DFT (r2SCAN) gives MnPd$_{12}$Cu$_{6}$ (space group #148) a theoretical band gap of 0.00 eV. HSE06+D3 predicts that CuN$_{3}$ (space group #141) has a theoretical band gap of 2.71 eV. When CuN3 (I41/a) is measured, the band gap is 4.17 eV. DFT (r2SCAN) gives CaFeOSe (space group Pnma) (remark: without scattering by spins) a lattice contribution to the thermal conductivity along a at 300 K (Boltzmann transport, r2SCAN functional) of 5.07 W/(m K), a b-axis lattice thermal conductivity at 300 K from the Boltzmann transport equation with r2SCAN of 5.63 W/(m K), a κ$_{ph}$ ∥ c (300 K, BTE, r2SCAN) of 4.00 W/(m K), an isotropic average of the lattice thermal conductivity tensor at 300 K without isotopic disorder (phonon Boltzmann equation, r2SCAN meta-GGA) of 4.95 W/(m K) and a highest principal lattice thermal conductivity (LTC) at 300 K from an r2SCAN phonon BTE calculation of 5.63 W/(m K). r2SCAN+rVV10 predicts that Ti$_{5}$Mo$_{3}$ (space group #12) has a ΔE$_{f}$ of -0.05 eV/atom. r2SCANh gives luzonite-type InGa$_{3}$P$_{4}$ (space group #215) a clamped-ion dielectric permittivity ε(∞) of 9.01, a lowest zone-centre optical mode frequency of 89 1/cm and a top of the phonon spectrum at Γ with the LO–TO correction applied of 387 1/cm. G0W0 with spin-orbit coupling predicts that Ba5Sb2O2 (space group Ima2) has a theoretical band gap of 1.89 eV. r2SCAN+U predicts that MgRh2Ge2O8 (space group Imm2) has a lattice thermal conductivity along the a axis at 300 K from the Boltzmann transport equation with r2SCAN+U of 31.10 W/(m K), a κ$_{lat}$,b (300 K, BTE, r²SCAN+U) of 29.15 W/(m K), a phonon thermal conductivity in the c direction at 300 K from the BTE with r2SCAN+U force constants of 32.67 W/(m K), a phonon thermal conductivity κ$_{ph}$ in the direction where it is highest, from the Boltzmann equation with r2SCAN+U at 300 K of 32.67 W/(m K), a r2SCAN+U BTE phonon MFP at 50% thermal conductivity accumulation at 300 K of 203.8 nm and an average κ$_{L}$ at 300 K without isotope scattering (r2SCAN+U, phonon BTE) of 31.49 W/(m K). r2SCAN+U predicts that NaNiB3O7 (space group Cmme) has a magnetization M of 0.00 μ_B/atom. at 0 K, the Pockels tensor predicts that hexagonal BaTiO$_{3}$ (space group #194) has a max. clamped EO coefficient r$_{ij}$ of 0.00 pm/V, a highest ratio of constant-strain n³r to relative permittivity along the field of 0.00 pm/V and a clamped (n³r)_max of 0.0 pm/V. r2SCAN+rVV10 gives ZrV$_{2}$Te$_{4}$ (space group #12) a daylight transmittance at a film thickness of 10 nm of 42 %, a localised surface plasmon Q factor (−ε$_{1}$/ε$_{2}$) for 633 nm light of 0.00, a reflectance (633 nm) of 34 %, a 633 nm reflectivity contrast between light polarizations of 0 points, an average interband ε$_{2}$ from 800 to 2500 nm of 13.3 and a mean absorption cross section per unit volume of a small sphere in water at wavelengths from 700 to 1350 nm of 5.2 μm² per μm³. linear response in r2SCAN gives Y5AsS4 (space group Immm) an electron-phonon coupling strength of 0.56. r2SCAN+rVV10 gives Bi$_{3}$InSe$_{6}$ (space group #160) a compression modulus of 34 GPa. r2SCAN with the coupling to phonons gives TbCoGa$_{5}$ (space group #123) an electronic heat capacity coefficient calculated with r2SCAN, after any correction for spin-orbit interaction of 5.41 mJ/(mol K²). DFT (r2SCAN) gives Mg$_{2}$TaN$_{3}$ (space group #36) a lattice contribution to the thermal conductivity along a at 300 K (Boltzmann transport, r2SCAN functional) of 31.40 W/(m K), a b-axis lattice thermal conductivity at 300 K from the Boltzmann transport equation with r2SCAN of 32.27 W/(m K), a κ$_{ph}$ ∥ c (300 K, BTE, r2SCAN) of 37.53 W/(m K), a phonon mean free path at 50% cumulative lattice thermal conductivity at 300 K (BTE, r2SCAN) of 184.2 nm, an isotropic average of the lattice thermal conductivity tensor at 300 K without isotopic disorder (phonon Boltzmann equation, r2SCAN meta-GGA) of 34.46 W/(m K) and a four-phonon scattering fraction for heat-carrying modes at 300 K from the Boltzmann transport equation with r2SCAN of 2.2 %. Meep, on r2SCAN predicts that Fe$_{2}$Co$_{2}$Al$_{7}$ (space group #12) has a wire-grid PER at 193 nm of 18.6 dB and a WGP transmittance at 193 nm of 36 %. Boltzmann equation in r2SCAN gives In$_{2}$GeTe (space group #122) a wave-like tunneling fraction of the lattice thermal conductivity at 300 K from the Boltzmann transport equation with r2SCAN of 1.76 %, a ratio of maximum to minimum directional lattice thermal conductivity at 300 K from the Boltzmann transport equation with the r2SCAN functional of 1.11, a 300 K lattice thermal conductivity (LTC) in the lowest-κ direction from r2SCAN Boltzmann transport calculations of 5.16 W/(m K), a r2SCAN BTE mode-averaged phonon linewidth normalized by frequency at 300 K of 0.98 %, a κ$_{l}$,avg (300 K, phonon BTE, r2SCAN) of 5.53 W/(m K) and a direction-averaged κ$_{L}$ (r2SCAN, 300 K, 20 nm grains) of 1.51 W/(m K).